Simulation summary

* Pb2HfTiO6 (Pmm2), +1% biaxial strain in the (001) plane, other dimensions held: PBEsol average distance from each atom to its closest neighbor 2.043 angstrom, shortest O–X distance (X in the first shell) 1.757 angstrom, longest O bond length in the first coordination shell 2.236 angstrom
* hexagonal La$_{2}$Ru$_{6}$SiGe$_{3}$ (P-6m2, no. 187), -3.6% equibiaxial strain in (0001): PBEsol cell volume per atom 16.3 Å3/atom
* hexagonal AlB$_{5}$N$_{6}$ (P-62m, no. 189), pressurized to 0.5 GPa: GFN1-xTB (tight binding) harmonic average of the effective mass of holes over crystal directions 1.426 m0
* orthorhombic TiOHCl (Pmm2, no. 25): BLYP cell volume per atom 13.8 Å3/atom
* hexagonal TiS (P6$_{3}$/mmc, no. 194), uniaxial strain ε = +3% along [11-20]: PBEsol lowest zone-center optical phonon frequency (negative if imaginary) 247.3 1/cm
* hexagonal LaRu$_{3}$Si$_{2}$ (P6/mmm, no. 191), -1.6% equibiaxial strain in (0001): PBEsol out-of-plane strain normal to (0001) 1.760 %
* rhombohedral GeSb$_{2}$Te$_{4}$ (R3m, no. 160): r2SCAN+rVV10 (remark: doubtful: it includes the strain energy of another functional's geometry) energy per atom referenced to the R-3m structure -123.0 meV/atom
* tetragonal BaAl$_{2}$TiO$_{6}$ (P4/mmm, no. 123): MACE-MPA-0 (machine-learned potential) bulk modulus B 171 GPa
* monoclinic ZrPtS$_{4}$ (P2/m, no. 10): r2SCAN calculated E$_{gap}$ 0.81 eV
* rhombohedral Cs$_{4}$SnTeS$_{3}$ (R3m, no. 160): HSEsol calculated E$_{gap}$ 2.73 eV
* Ba2GaTaO6 (P4/mmm), +2.4% biaxial strain in the (100) plane, other dimensions held: PBE+rVV10L calculated smallest valence-to-conduction band gap at the same k-point 1.823 eV
* monoclinic LuScAl$_{4}$O$_{8}$ (C2/m, no. 12): r2SCAN density of states N(E) averaged over approximately E$_{F}$ ± 0.4 eV 0.255 states/eV per atom